* unsupported 8-cation-layer (011) slab cleaved from ferroelectric o-HfO2 (Pca21), polar c axis, 1 NH substituting for O per face in a 37 Å² surface cell: PBEsol on r²SCAN+rVV10 geometries (remark: not checked against measurements; includes the effect of the field from its faces' net charge; it may have no barrier to the lower form; only metastable) excess energy per surface area (mean of both faces, relative to the crystal and free NH3 and H2O at 0 K) 2.155 J/m², energy relative to the bulk monoclinic (P21/c) phase and free NH3 and H2O at 0 K 684.4 meV per cation
* unsupported 7-cation-layer (001) slab cleaved from ferroelectric o-Hf0.5Zr0.5O2 (Pca21), polar axis along c, alternating Hf and Zr planes, clean surfaces labeled by the as-cut polarization: HSE06 on r²SCAN+rVV10 geometries (remark: not checked against measurements; the film left that phase as it relaxed, and what it became depends on the search) excess energy per surface area (mean of both faces, relative to the crystal) 1.452 J/m², energy relative to the bulk monoclinic (P21/c) phase 409.5 meV per cation, vacuum level at the polarization's positive face minus that at its negative face 0.11 eV
* a free-standing (100) film of 2 cation layers cut from non-polar orthorhombic (Pbcn) ZrO2, indexed on a 5.0 × 5.6 × 5.2 Å cell, bare: one-shot HSE06 on r²SCAN+rVV10 orbitals and geometries (remark: not checked against measurements; the Pbcn crystal isn't quite a minimum; the film left that phase as it relaxed, and what it became depends on the search) excess energy per surface area (mean of both faces, relative to the crystal) 1.100 J/m², energy relative to the bulk monoclinic (P21/c) phase 1107.4 meV per cation